Simulation summary

Task: estimate the SevenNet-l3i5 (machine-learned potential) result for In2TeSSe (space group Cc).
Answer: shear modulus (Hill average) 7.27 GPa, Young's modulus (Hill average) 18.60 GPa, Poisson's ratio (Hill average) 0.279, longitudinal speed of sound in a polycrystal 2.380 km/s, transverse speed of sound in a polycrystal 1.317 km/s and elastic Debye temperature 131.0 K

Q: What does r²SCAN give for ZnBa (space group Cmcm)?
A: The electron-phonon coupling constant λ is 0.783 and the electrons' mean free path at 300 K is 2.930 nm.

Q: What does HISS give for InAl4PAs4 (space group R3m) (-1.5% uniaxial strain along [0001])?
A: The calculated band gap is 1.77 eV.

When unstrained WB (β, orthorhombic Bf CrB-type, Cmcm) is measured, the band gap is 0 eV (metallic, no gap).
Q: What does LDA give for β-WB (space group Cmcm) (-1.2% uniaxial strain along [010])?
A: The calculated band gap is 0.00 eV.

Task: estimate the PBEsol result for B5N4P (space group Imm2).
Answer: energy of formation -0.83 eV per atom

Task: estimate the rev-vdW-DF2 result for PtCuBa2Ge6 (space group Amm2).
Answer: density of states within about 0.2 eV of the Fermi level 0.340 states/eV per atom

Task: estimate the PET-OMAD-S (machine-learned potential) result for SnC3Si6 (space group Cm).
Answer: volume 15.0 Å³ per atom

Task: estimate the r²SCAN result for InCu2Mg3 (space group P4/mmm) ((001) in-plane biaxial strain of +0.75%) (remark: doubtful: the k-mesh, or the interpolation on it, may be too coarse).
Answer: energy relative to the unstrained cell 1.025 meV/atom and mean in-plane stress, positive in tension 0.674 GPa

Q: What does LDA give for NbPt3Se2Te6 (space group P3m1)?
A: The density of states within about 0.4 eV of the Fermi level is 0.523 states/eV per atom.

Task: estimate the rSCAN result for 2H-TaS2 (space group P63/mmc) (+3% biaxial strain in the (0001) plane, other dimensions held).
Answer: density of states within about 0.2 eV of the Fermi level 0.863 states/eV per atom

Task: estimate the r²SCAN result for HfK2TeO6 (space group Fm-3m).
Answer: lattice constant a 8.008 Å, density 6.212 g/cm³, mean distance to the nearest neighbour 2.123 Å, shortest distance from O to its first shell of neighbours 1.926 Å and longest distance from O to its first shell of neighbours 2.078 Å

Task: estimate the PBEsol result for Ga4SiO4 (space group I-4).
Answer: energy of formation -1.24 eV per atom